First-principles data

Crystal & System & Method & Remark & Thermochemical reaction threshold ΔE(0 K) [eV] \\
\hline
gas-phase dissociative ionization e⁻ + GaMe(SMe) → Ga(SMe) + CH3⁺ + 2 e⁻ & - & CCSD(T)//ωB97X-D3(BJ) & not checked against measurements & 10.97 \\
gas-phase dissociative electron attachment e⁻ + InF3(NCMe) → InF3⁻ + MeCN & NCMe: acetonitrile & B2GP-PLYP-D3(BJ)//ωB97X-D3(BJ) & not checked against measurements & -1.32 \\
gas-phase dissociative ionization e⁻ + TeH(tBu) → TeH⁺ + tBu + 2 e⁻ & - & r2SCAN-D4//ωB97X-D3(BJ) & not checked against measurements & 10.80 \\
gas-phase dissociative electron attachment e⁻ + MoCl4(NCMe) → MoCl4⁻ + MeCN & NCMe: acetonitrile & PBE0-D3(BJ)//ωB97X-D3(BJ) & not checked against measurements & -1.87 \\
gas-phase ion-pair formation e⁻ + SeH(iPr) → Se(iPr)⁺ + H⁻ + e⁻ & - & B2GP-PLYP-D3(BJ)//ωB97X-D3(BJ) & not checked against measurements & 11.11 \\
gas-phase OH⁺ formation via e⁻ + GaCl2(OH) → GaCl2 + OH⁺ + 2e⁻ & - & ωB97M-V//ωB97X-D3(BJ) & not checked against measurements & 17.16 \\
gas-phase dissociative electron attachment e⁻ + YCp2 → YCp + Cp⁻ & - & r2SCAN-D4//ωB97X-D3(BJ) & not checked against measurements; a ground state's spin is unsure & 2.77 \\
gas-phase dissociative electron attachment e⁻ + Ge(SMe)4 → Ge(SMe)3 + SMe⁻ & - & B2GP-PLYP-D3(BJ)//ωB97X-D3(BJ) & not checked against measurements & 1.41 \\
dissociative electron attachment to gas-phase (CF3)2C=CH2 forming CF3C(CF2)CH2⁻ + F & parent molecule: hexafluoroisobutene & r2SCAN-D4//ωB97X-D3(BJ) & not checked against measurements & 3.56 \\
electron-impact ion-pair formation from gas-phase CoOF giving CoF⁺ and O⁻ & - & r2SCAN-D4//ωB97X-D3(BJ) & not checked against measurements & 12.32 \\
dissociative electron ionisation of an isolated SeO2F2 molecule into SeOF2⁺, atomic oxygen and 2 outgoing electrons & - & CCSD(T)//ωB97X-D3(BJ) & not checked against measurements & 14.19 \\
electron-impact ion-pair formation from gas-phase SiH2FCl giving SiHFCl⁺ and H⁻ & - & CCSD(T)//ωB97X-D3(BJ) & not checked against measurements & 11.30 \\
gas-phase ion-pair formation e⁻ + HfF2(NMe2) → HfF(NMe2)⁺ + F⁻ + e⁻ & - & r2SCAN-D4//ωB97X-D3(BJ) & not checked against measurements & 10.02 \\
electron-impact ion-pair formation from gas-phase FeH2(CO)4 giving FeH(CO)4⁺ and H⁻ & - & PBE0-D3(BJ)//ωB97X-D3(BJ) & not checked against measurements; the double hybrid and the other functionals disagree & 10.13 \\
the gas-phase dissociative electron attachment e⁻ + (CF3)2CO → CF3CO + CF3⁻ & parent molecule: hexafluoroacetone & CCSD(T)//ωB97X-D3(BJ) & not checked against measurements & 1.76 \\
the gas-phase ion-pair formation e⁻ + Co(NH2)(chd) → Co(NH2)⁻ + chd⁺ + e⁻ & chd: 1,3-cyclohexadiene & r2SCAN-D4//ωB97X-D3(BJ) & not checked against measurements; a ground state's spin is unsure & 9.01 \\
appearance of F⁺ from gaseous SiFClBr under electron impact (co-products: SiClBr + 2 e⁻) & - & B2GP-PLYP-D3(BJ)//ωB97X-D3(BJ) & not checked against measurements & 22.01 \\
gas-phase dipolar dissociation e⁻ + W(CO)2(N2) → W(CO)2⁻ + N2⁺ + e⁻ & - & ωB97M-V//ωB97X-D3(BJ) & not checked against measurements; unsure, as CCSD(T) disagrees; spin-contaminated & 15.57 \\
the gas-phase dissociative ionization e⁻ + CoCp(NH3) → Co(NH3) + Cp⁺ + 2 e⁻ & - & PBE0-D3(BJ)//ωB97X-D3(BJ) & not checked against measurements; a ground state's spin is unsure & 11.63 \\
gas-phase dissociative electron attachment e⁻ + PMe2(NHtBu) → PMe(NHtBu) + CH3⁻ & - & B2GP-PLYP-D3(BJ)//ωB97X-D3(BJ) & not checked against measurements & 2.89 \\
the gas-phase dissociative ionization e⁻ + OsOF2 → OsOF⁺ + F + 2 e⁻ & - & r2SCAN-D4//ωB97X-D3(BJ) & not checked against measurements; a ground state's spin is unsure & 14.48 \\
gas-phase DEA channel GaH(OH2) + e⁻ → Ga(OH2)⁻ (as loosely bound fragments) + H & - & r2SCAN-D4//ωB97X-D3(BJ) & not checked against measurements & 2.23 \\
gas-phase dissociative ionization e⁻ + ZrCpCl3 → ZrCl3 + Cp⁺ + 2 e⁻ & - & r2SCAN-D4//ωB97X-D3(BJ) & not checked against measurements & 12.23 \\
gas-phase dissociative ionization e⁻ + ZnCl(Me-amd) → Zn(Me-amd) + Cl⁺ + 2 e⁻ & Me-amd: N,N'-dimethylacetamidinato & ωB97M-V//ωB97X-D3(BJ) & not checked against measurements & 17.68 \\